Crystal & Space group & Case & Theory & Remark & γ$_{surf}$ [J/m²] \\
\hline
(01$\bar{1}$3)-oriented SnTeS$_{4}$ surface & P$\bar{3}$m1 & - & r2SCAN+rVV10 & - & 0.36 \\
(10$\bar{1}$0)-oriented PbS$_{2}$ surface & P$\bar{3}$m1 & - & r2SCAN+rVV10 & - & 0.25 \\
(0001)-oriented ilmenite-type CuVO$_{3}$ surface & R$\bar{3}$ & - & r²SCAN & - & 0.54 \\
KC$_{12}$(PF$_{6}$) & P$\bar{1}$ & (10$\bar{1}$) facet & r2SCAN+rVV10 & perhaps lowered by a distortion & 2.13 \\